Computed values

Tb₃Al in Pm-3m | DFT-r2SCAN | Drude plasma energy ħΩ_p: 3.74 eV | r.m.s. Fermi speed: 3.86 ×10⁵ m/s | bulk resistivity × electron mean free path: 14.1 ×10⁻¹⁶ Ω m² | current spin polarization: 0.0 %
Ti2VSi6 in C222 | DFT-r2SCAN | Drude plasma energy ħΩ_p: 4.18 eV | r.m.s. Fermi speed: 5.45 ×10⁵ m/s | bulk resistivity × electron mean free path: 16.3 ×10⁻¹⁶ Ω m² | lowest plasma frequency ωp: 3.81 eV | ωp,max: 4.40 eV | product of resistivity and electron mean free path along the most favourable axis: 14.2 ×10⁻¹⁶ Ω m²
Hf6RuRh5 in Cmmm | DFT-r2SCAN | Drude plasma energy ħΩ_p: 5.41 eV | r.m.s. Fermi speed: 4.83 ×10⁵ m/s | bulk resistivity × electron mean free path: 8.61 ×10⁻¹⁶ Ω m² | lowest plasma frequency ωp: 4.82 eV | ωp,max: 5.68 eV | product of resistivity and electron mean free path along the most favourable axis: 8.00 ×10⁻¹⁶ Ω m²
CoGa2 in Cmcm | DFT-r2SCAN | Drude plasma energy ħΩ_p: 3.51 eV | r.m.s. Fermi speed: 5.04 ×10⁵ m/s | bulk resistivity × electron mean free path: 20.6 ×10⁻¹⁶ Ω m² | lowest plasma frequency ωp: 1.93 eV | ωp,max: 5.41 eV | product of resistivity and electron mean free path along the most favourable axis: 8.63 ×10⁻¹⁶ Ω m²